Simulation summary

Cu2CdO4 (space group I41/a)
functional: G0W0 from r2SCAN
one-shot GW band gap: 1.42 eV

TiMnFe4 (space group #164)
functional: r2SCAN
magnetization M: 1.94 μB per atom

AgVI3 (space group #148)
functional: r2SCAN+U+rVV10
remark: the magnetic order is undecided
maximum magnetic moment on an individual atom: 2.70 μB
μ_0M_s: 0.22 T
energy of the lowest non-ferromagnetic order relative to the ferromagnetic state: 0.0 meV per magnetic atom

pyrochlore Y2Hf2O7 (space group Fd-3m), (110) surface
functional: r2SCAN
surface energy σ: 1.25 J m-2

PbHf(BO3)2 (space group #148)
functional: r2SCAN
magnetization M: 0.00 μB per atom

Y2Si2O7 (space group #11), hydrogen interstitial defect (H(i))
functional: derived from HSE06, and from the study of a defect (r2SCAN, against HSE06's band edges)
formation energy of H⁺ with the Fermi level at the H donor level: 2.01 eV

BaCo2Ge2 (space group I4/mmm)
functional: r2SCAN
modulus of rigidity: 36 GPa
Young's modulus: 90 GPa

NiSb2O6 (space group #136)
functional: r2SCAN+U+rVV10
mean atomic volume: 11.1 Å3/atom

Mg8In7WF40 (space group #5)
functional: r2SCAN
crystal density: 4.39 g/cm^3
energy above the lowest-energy combination of other phases: 57 meV atom⁻¹
cohesive energy E_c: 4.48 eV per atom

RbSr2BiO5 (space group #62)
functional: r2SCAN
E_form: -2.08 eV per atom

Bi7TaSb24Se48 (space group Cm)
functional: r2SCAN+rVV10
crystal density: 6.12 g/cm^3
energy above the lowest-energy combination of other phases: 51 meV atom⁻¹
cohesive energy E_c: 3.08 eV per atom
electronic DOS g(E_F): 0.04 per eV per atom

AlTa2O6 (space group #136)
functional: r2SCAN
B_0: 259 GPa